[HSE06] m-zirconium oxide, Ga_Zr–Si_Zr, charge 0, spin 1/2, about C1 symmetry, nucleus: Zr with 7 O at 2.06 to 2.22 Å, 2.22 Å from the atom with the most spin (remark: a lower, rearranged state exists; the isotropic part is numerically unsure by about 3 MHz; the isotropic part lacks core polarization): isotropic ⁹¹Zr hyperfine coupling a = 11.3 MHz